monoclinic InGaZnO$_4$ in P2/m, #10, Cr$_{Ga}$ defect, Ga and Zn ordered in rows, charge 0, spin 3/2, about Cs symmetry, nucleus: Zn with 4 O at 1.98 to 2.01 Å, 3.35 Å from the atom with the most spin, mean of 2 alike
functional: r²SCAN on HSE06 geometries
remark: the isotropic part lacks core polarization
a$_{iso}$(⁶⁷Zn): 3.92 MHz
b(⁶⁷Zn) (hyperfine convention A∥ = a + 2b): 0.21 MHz

BSG oxide with a 4:15 B-to-Si atomic ratio (simulation cell Si$_{30}$B$_8$O$_{72}$), reaction Si-O + H2O → Si-OH + H-O of one molecule with one Si-O bond, for one representative 1.63 Å Si–O bond, attacked Si coordinated by 4 O, leaving O by 2 Si, Si–O–Si angle 124°
functional: PBE0-D3(BJ) on r²SCAN+rVV10 geometries
remark: the glass is a bond-switching model
calculated Γ-point band gap of the cell before the molecule is introduced: 8.25 eV
calculated Γ-point band gap of the supercell in the pre-reaction complex: 8.15 eV
calculated cell bandgap at the Γ point after the reaction: 8.05 eV

Si$_3$H$_8$ on Ni-terminated delta-Ni$_2$Si(100) (axes b < a < c)
functional: detailed balance with unit sticking on r²SCAN+rVV10//rev-vdW-DF2
remark: the same calculation in rev-vdW-DF2 missed its lab check on binding energies; an adsorbate has partly split
log10 of the rate constant for desorption in s⁻¹ at 200 °C: -22.9
log10 of the rate constant for desorption in s⁻¹ at 300 °C: -15.6
log10 of the rate constant for desorption in s⁻¹ at 400 °C: -10.5

tetragonal Pd$_2$Be in I4/mmm, #139, orientation-averaged, single crystal, diffuse surface scattering (p = 0)
functional: r²SCAN + a Boltzmann size-effect model
remark: not checked against measurements; its bulk resistivity comes from a calculation that missed its lab check
295 K resistivity of a square nanowire, 5 nm × 5 nm cross-section: 21.4 μΩ·cm
295 K resistivity of a square nanowire, 10 nm × 10 nm cross-section: 12.6 μΩ·cm
295 K resistivity of a square nanowire, 20 nm × 20 nm cross-section: 8.08 μΩ·cm
295 K resistivity of a square nanowire, 50 nm × 50 nm cross-section: 5.28 μΩ·cm

gaseous GeHCl2, name: dichlorogermyl radical
functional: ωB97M-V//ωB97X-D3(BJ)
Ge(4p) character of the attached electron's orbital at the anion's equilibrium geometry: 38 %
Cl(3p) character of the attached electron's orbital at the anion's equilibrium geometry: 26 %
Ge(4s) character of the attached electron's orbital at the anion's equilibrium geometry: 21 %
H(1s) character of the attached electron's orbital at the anion's equilibrium geometry: 13 %
RMS radius of the excess-electron orbital in the relaxed anion: 2.0 Å

hydroxylated α-cristobalite SiO$_2$(101) (single silanols, 4.9 OH/nm²), band of the Si-O stretch of OH bonded to Si (mixed with the motion of the slab's own bonds; bend of OH bonded to Si; one mode per cell) at the reacting site before the step O-HfCl3* + NH3 → O-HfCl2(NH2)* + HCl (earlier: HfCl4 binds at O-H and loses Cl as HCl), 1.6 nm² supercell
functional: GGA-PBEsol
remark: not checked against measurements; rough, from few k-points
I$_{IR}$ per cell (in-plane, x + y): 37 km/mol

monoclinic WO$_3$ in P2$_1$/c, #14, Cl$_{O}$ defect, Wyckoff site 4e with 2 W neighbors at an average distance of 1.97 Å, under the growth conditions most favorable to the defect, Δμ_Cl = -1.2 eV and Δμ_O = -2.3 eV relative to the elemental phases
functional: r²SCAN with HSE06 band edges
remark: not converged with the cell's size; not checked against measurements
defect formation energy at the valence band maximum (q = +1): -1.63 eV
defect formation energy E^f for a mid-gap Fermi level: -0.08 eV

the gas-phase dissociative ionization e⁻ + AsHF → AsH⁺ + F + 2 e⁻
functional: CCSD(T)//ωB97X-D3(BJ)
remark: not checked against measurements
thermochemical threshold at 0 K: 13.73 eV

step Ti(CH$_3$C(CH$_3$)O)* → Ti* + CH$_3$C(CH$_3$)O* on the N/Ti-terminated TiN(100) surface
functional: harmonic transition-state theory on r²SCAN+rVV10//rev-vdW-DF2
remark: the same calculation in rev-vdW-DF2 missed its lab check on barriers
lg(k$_{fwd}$/s⁻¹) at 200 °C: -7.1
lg(k$_{fwd}$/s⁻¹) at 300 °C: -3.4
lg(k$_{fwd}$/s⁻¹) at 400 °C: -0.8
log10 of the backward rate constant in site⁻¹ s⁻¹ at 300 °C and unit coverages: 11.6

gaseous tBuI, name: tert-butyl iodide
functional: ωB97X-D3(BJ)
partial charge per CH$_3$ group (Hirshfeld): 0.02 e
Hirshfeld charge on the C atom not bonded to H: 0.00 e
Hirshfeld charge of the iodine atom: -0.06 e

H$_2$ on H-precovered Ru(0001) at one monolayer, H in fcc hollows, coverage 0.99 × 10¹⁴ cm⁻², molecular state
functional: r²SCAN+rVV10
deformation energy of the substrate: 0.00 eV
adsorbate distortion energy: 0.00 eV
interaction energy of adsorbate and substrate frozen in their adsorbed geometries: -0.04 eV
nonlocal dispersion contribution to the adsorption energy: -0.04 eV
ΔZPE_ads: 0.02 eV
highest normal-mode wavenumber of the adsorbate in the harmonic approximation: 4392 cm⁻¹

gas-phase dissociative electron attachment e⁻ + HfCl3(NEtMe) → HfCl2(NEtMe) + Cl⁻
functional: r²SCAN-D4//ωB97X-D3(BJ)
remark: not checked against measurements
thermochemical threshold at 0 K: 1.75 eV